- amorphous SiBCN with 8% H (modelled as Si28B24N54C8H10), one H2O molecule: transition-state theory on r2SCAN on r2SCAN+rVV10 geometries (remark: not checked against measurements; the glass is a bond-switching model; may hold only below about 10^-3 Pa; for the intact gas, which may also react with the glass; may be too low, as a cell with no path isn't counted; uncertain by an order of magnitude or more; a real film may be far more permeable; in some cells what the saddle joins is unconfirmed, or the barrier is only a lower bound for its path, or a lower path may be missing, or the gas only turns or shifts at the saddle) log10 permeability in mol/(m s Pa) at 25 °C (dilute-gas limit, median of 4 cells) -24.9
- densified glassy SiO₂, one He atom: transition-state theory on PBE0-D3(BJ) on r2SCAN+rVV10 geometries (remark: not checked against measurements; the glass is a bond-switching model; uncertain by an order of magnitude or more; a real film may be far more permeable) log10 permeability in mol/(m s Pa) at 25 °C (dilute-gas limit, median of 5 cells) -22.1, log10 permeability in mol/(m s Pa) at 200 °C (dilute-gas limit, median of 5 cells) -18.8, log10 permeability in mol/(m s Pa) at 400 °C (dilute-gas limit, median of 5 cells) -17.1, log10 permeability in mol/(m s Pa) at 900 °C (dilute-gas limit, median of 5 cells) -15.4
- non-crystalline Al₂O₃, one N2 molecule: transition-state theory on r2SCAN+rVV10 (remark: not checked against measurements; a learned potential made the glass; for the intact gas, which may also react with the glass; uncertain by an order of magnitude or more; a real film may be far more permeable; in some cells a lower path may be missing, or the gas is partly an ion, which semilocal DFT favours, or one of the path's saddles is unconfirmed, so the barrier may be too low, or the gas only turns or shifts at the saddle) log10 permeability in mol/(m s Pa) at 25 °C (dilute-gas limit, median of 5 cells) -102.5, log10 permeability in mol/(m s Pa) at 200 °C (dilute-gas limit, median of 5 cells) -70.6, log10 permeability in mol/(m s Pa) at 400 °C (dilute-gas limit, median of 5 cells) -54.4
- Si₃₂C₁₆O₄₈H₃₂ supercell representing OSG (SiCOH) with one CH₂ bridge per three oxygen bridges, one HCl molecule: transition-state theory on rev-vdW-DF2 on r2SCAN+rVV10 geometries (remark: not checked against measurements; the glass is a bond-switching model; uncertain by an order of magnitude or more; a real film may be far more permeable; in some cells the top is approximate, as no saddle converged, or what the saddle joins is unconfirmed, or the barrier is only a lower bound for its path, or a lower path may be missing) log10 permeability in mol/(m s Pa) at 200 °C (dilute-gas limit, median of 5 cells) -24.0, log10 permeability in mol/(m s Pa) at 400 °C (dilute-gas limit, median of 5 cells) -21.3